Calculated properties

diamond-cubic Ge in Fd-3m, As on Ge's site next to a vacancy of Ge, net spin 1 μB at charge 0 and 0 μB at charge -1 / HISS (remark: the spin is unsure; a lower electronic state was found; from an extrapolated curve; such barriers missed their lab check, and real ones can be far lower) / ΔE_b for hole capture, q = -1 (classical, from potential energy curves along the configuration coordinate): 0.09 eV
β-Ga2O3 in C2/m, K on Ga's site, on the Ga site with 6 O neighbours at a mean 2.00 Å, net spin 1 μB at charge -1 and 0 μB at charge -2 / DD-r2SCAN (remark: one charge is never the lowest (negative U); the host also self-traps holes; from an extrapolated curve; such barriers missed their lab check, and real ones can be far lower) / ΔE_b for hole capture, q = -2 (classical, from potential energy curves along the configuration coordinate): 0.33 eV
monoclinic O₂Zr, Au_Zr, spin magnetic moments of 1 and 0 μB in charge states -2 and -3, respectively, metastable in charge state -3 / HISS (remark: the host also self-traps holes; such barriers missed their lab check, and real ones can be far lower) / ΔE_b for hole capture, q = -3 (classical, from potential energy curves along the configuration coordinate): 2.04 eV / activation barrier for capture of a hole at charge -3, Marcus model: 1.33 eV
HfO₄Zr in Pc, monoclinic, V_O–Y_Zr pair, at an O site coordinated by 1 Hf and 2 Zr (mean distance 2.11 Å), magnetic moment 1 μB in charge state 0 and 0 μB in charge state -1, metastable configuration in charge state -1 / r²SCAN (remark: the pair isn't bound at some charges; the host also self-traps holes; such barriers missed their lab check, and real ones can be far lower) / ΔE_b for hole capture, q = -1 (classical, from potential energy curves along the configuration coordinate): 2.47 eV
4H-CSi, Hᵢ–As_Si pair, at the k site of the Si sublattice, magnetization 1 μB (charge state +1) and 0 μB (charge state 0), metastable geometry in charge state 0 / HISS (remark: one charge is never the lowest (negative U); such barriers missed their lab check, and real ones can be far lower) / classical electron-capture energy barrier from the crossing of the configuration-coordinate curves, initial charge +1: 1.09 eV / ΔE_b for e⁻ capture (Marcus), initial charge state +1: 0.77 eV / ΔE_b for hole capture, q = 0 (classical, from potential energy curves along the configuration coordinate): 0.44 eV / activation barrier for capture of a hole at charge 0, Marcus model: 0.35 eV
monoclinic HfO2 in P21/c, Al on Hf's site next to a vacancy of O, on the O site with 4 Hf neighbours at a mean 2.20 Å, net spin 1 μB at charge 0 and 0 μB at charge -1, in a metastable form at charge 0 / DD-r2SCAN (remark: such barriers missed their lab check, and real ones can be far lower) / classical electron-capture energy barrier from the crossing of the configuration-coordinate curves, initial charge 0: 0.22 eV / ΔE_b for e⁻ capture (Marcus), initial charge state 0: 0.19 eV
hexagonal La2O3 in P-3m1, C on O's site, net spin 1 μB at charge +5 and 0 μB at charge +4, in a metastable form at charge +5 / HSE (remark: it has rearranged away from the named sites; one charge is never the lowest (negative U); an unsure charge correction; the host also self-traps holes; such barriers missed their lab check, and real ones can be far lower) / ΔE_b for hole capture, q = +4 (classical, from potential energy curves along the configuration coordinate): 0.14 eV
low quartz (O₂Si), P_Si–B_Si pair, spin magnetic moments of 0 and 1 μB in charge states 0 and -1, respectively, metastable in charge state 0 / r²SCAN (remark: one charge is never the lowest (negative U); from an extrapolated curve; such barriers missed their lab check, and real ones can be far lower) / classical electron-capture energy barrier from the crossing of the configuration-coordinate curves, initial charge 0: 0.91 eV / ΔE_b for e⁻ capture (Marcus), initial charge state 0: 0.82 eV / activation barrier for capture of a hole at charge -1, Marcus model: 0.61 eV
GaN, F_N–As_N pair, spin magnetic moments of 0 and 1 μB in charge states +2 and +1, respectively, metastable in charge state +2 / DD-r2SCAN (remark: one charge is never the lowest (negative U); one vibration describes it poorly; such barriers missed their lab check, and real ones can be far lower) / ΔE_b for hole capture, q = +1 (classical, from potential energy curves along the configuration coordinate): 0.42 eV
α-Al₂O₃ in R3̄c, rhombohedral, Co_Al, total magnetization (μB): 1 for q = +1, 0 for q = 0 / HSE (remark: such barriers missed their lab check, and real ones can be far lower) / ΔE_b for hole capture, q = 0 (classical, from potential energy curves along the configuration coordinate): 0.02 eV / activation barrier for capture of a hole at charge 0, Marcus model: 0.01 eV
bixbyite O₃Y₂, Sb_Y, Y sublattice position coordinated by 6 O atoms, mean separation 2.28 Å, total spin magnetization 1 μB (charge state -1), 0 μB (charge state -2) / r²SCAN (remark: one charge is never the lowest (negative U); such barriers missed their lab check, and real ones can be far lower) / classical electron-capture energy barrier from the crossing of the configuration-coordinate curves, initial charge -1: 0.00 eV / ΔE_b for e⁻ capture (Marcus), initial charge state -1: 0.00 eV
rutile O₂Ti, Cr_Ti, total magnetization (μB): 0 for q = +2, 1 for q = +1 / r²SCAN (remark: a lower electronic state was found; depends on the cell's size; the host also self-traps holes; such barriers missed their lab check, and real ones can be far lower) / ΔE_b for hole capture, q = +1 (classical, from potential energy curves along the configuration coordinate): 0.13 eV / activation barrier for capture of a hole at charge +1, Marcus model: 0.11 eV
bixbyite In₂O₃ in Ia3̄, cubic, Te_O, total magnetization (μB): 1 for q = +5, 0 for q = +4 / r²SCAN (remark: one charge is never the lowest (negative U); it has rearranged away from the named sites; an unsure charge correction; one charge would lose its carrier to a band; from an extrapolated curve; such barriers missed their lab check, and real ones can be far lower) / classical electron-capture energy barrier from the crossing of the configuration-coordinate curves, initial charge +5: 0.24 eV
rutile O₂Sn, Mg_Sn, total magnetization (μB): 2 for q = 0, 1 for q = -1 / HISS (remark: from an extrapolated curve; such barriers missed their lab check, and real ones can be far lower) / ΔE_b for hole capture, q = -1 (classical, from potential energy curves along the configuration coordinate): 0.01 eV
tetragonal GeO₂, Cu_Ge, total magnetization (μB): 3 for q = 0, 2 for q = -1 / HISS (remark: the carrier changes its orbital on the way; such barriers missed their lab check, and real ones can be far lower) / classical electron-capture energy barrier from the crossing of the configuration-coordinate curves, initial charge 0: 2.22 eV / ΔE_b for e⁻ capture (Marcus), initial charge state 0: 1.50 eV / activation barrier for capture of a hole at charge -1, Marcus model: 0.02 eV
AsGa, V_As–Be_Ga pair, total magnetization (μB): 0 for q = +2, 1 for q = +1 / HISS (remark: one charge is never the lowest (negative U); such barriers missed their lab check, and real ones can be far lower) / ΔE_b for hole capture, q = +1 (classical, from potential energy curves along the configuration coordinate): 0.03 eV / activation barrier for capture of a hole at charge +1, Marcus model: 0.07 eV
AlN, Ti_Al, total magnetization (μB): 1 for q = 0, 2 for q = -1 / HISS (remark: such barriers missed their lab check, and real ones can be far lower) / classical electron-capture energy barrier from the crossing of the configuration-coordinate curves, initial charge 0: 0.06 eV / ΔE_b for e⁻ capture (Marcus), initial charge state 0: 0.05 eV
N₂OSi₂ in Cmc2₁, orthorhombic, Hᵢ, total magnetization (μB): 1 for q = 0, 0 for q = -1 / DD-r2SCAN (remark: one charge is never the lowest (negative U); one vibration describes it poorly; the carrier moves to other atoms on the way, and a lower barrier may exist; such barriers missed their lab check, and real ones can be far lower) / ΔE_b for hole capture, q = -1 (classical, from potential energy curves along the configuration coordinate): 1.56 eV / activation barrier for capture of a hole at charge -1, Marcus model: 0.32 eV
Cu₂O in Pn3̄m, cubic, Hᵢ, spin magnetic moments of 1 and 0 μB in charge states 0 and -1, respectively, metastable in charge state 0 / HISS (remark: one vibration describes it poorly; from an extrapolated curve; such barriers missed their lab check, and real ones can be far lower) / ΔE_b for hole capture, q = -1 (classical, from potential energy curves along the configuration coordinate): 2.03 eV
Si, Liᵢ–Au_Si pair, total magnetization (μB): 1 for q = -1, 0 for q = -2 / r²SCAN (remark: one charge would lose its carrier to a band; from an extrapolated curve; such barriers missed their lab check, and real ones can be far lower) / classical electron-capture energy barrier from the crossing of the configuration-coordinate curves, initial charge -1: 0.18 eV
beta-N₄Si₃, V_N–C_N pair, N sites with 3 Si ligands, mean bond length 1.73 Å, and 3 Si ligands, mean bond length 1.74 Å, net spin moment 0 μB when the charge is +2 and 1 μB when it is +1, metastable geometry at charge +1 / DD-r2SCAN (remark: one charge is never the lowest (negative U); from an extrapolated curve; such barriers missed their lab check, and real ones can be far lower) / classical electron-capture energy barrier from the crossing of the configuration-coordinate curves, initial charge +2: 1.20 eV
AlAs, Ti_Al, total magnetization (μB): 1 for q = 0, 2 for q = -1 / HISS (remark: such barriers missed their lab check, and real ones can be far lower) / classical electron-capture energy barrier from the crossing of the configuration-coordinate curves, initial charge 0: 0.41 eV / ΔE_b for e⁻ capture (Marcus), initial charge state 0: 0.36 eV
CdTe, Au_Cd, total magnetization (μB): 1 for q = 0, 0 for q = -1 / DD-r2SCAN (remark: such barriers missed their lab check, and real ones can be far lower) / classical electron-capture energy barrier from the crossing of the configuration-coordinate curves, initial charge 0: 1.78 eV / ΔE_b for e⁻ capture (Marcus), initial charge state 0: 2.45 eV / activation barrier for capture of a hole at charge -1, Marcus model: 0.19 eV
InGaZnO4 in P2/m, Al on Ga's site next to a vacancy of Zn, with its cations ordered, net spin 0 μB at charge 0 and 1 μB at charge -1, in a metastable form at charge 0 / r²SCAN (remark: one charge is never the lowest (negative U); may be a broken-symmetry spin state; such barriers missed their lab check, and real ones can be far lower) / classical electron-capture energy barrier from the crossing of the configuration-coordinate curves, initial charge 0: 1.26 eV
h-BN in P63/mmc, vacancy of B, net spin 1 μB at charge 0 and 2 μB at charge -1 / HISS (remark: may be a broken-symmetry spin state; such barriers missed their lab check, and real ones can be far lower) / ΔE_b for hole capture, q = -1 (classical, from potential energy curves along the configuration coordinate): 1.87 eV / activation barrier for capture of a hole at charge -1, Marcus model: 1.73 eV
C-type O₃Sc₂, V_O, total magnetization (μB): 0 for q = 0, 1 for q = -1 / HSE (remark: such barriers missed their lab check, and real ones can be far lower) / classical electron-capture energy barrier from the crossing of the configuration-coordinate curves, initial charge 0: 0.08 eV / ΔE_b for e⁻ capture (Marcus), initial charge state 0: 0.08 eV
zinc-blende GaP in F-43m, As on Ga's site, net spin 0 μB at charge 0 and 1 μB at charge -1 / DD-r2SCAN (remark: the carrier changes its orbital on the way; such barriers missed their lab check, and real ones can be far lower) / classical electron-capture energy barrier from the crossing of the configuration-coordinate curves, initial charge 0: 0.04 eV
rhombohedral perovskite AlLaO₃, V_Al, total magnetization (μB): 1 for q = 0, 0 for q = -1 / HISS (remark: the same atoms are lower as another defect; one charge is never the lowest (negative U); such barriers missed their lab check, and real ones can be far lower) / classical electron-capture energy barrier from the crossing of the configuration-coordinate curves, initial charge 0: 2.03 eV / ΔE_b for e⁻ capture (Marcus), initial charge state 0: 1.21 eV / ΔE_b for hole capture, q = -1 (classical, from potential energy curves along the configuration coordinate): 0.00 eV / activation barrier for capture of a hole at charge -1, Marcus model: 0.00 eV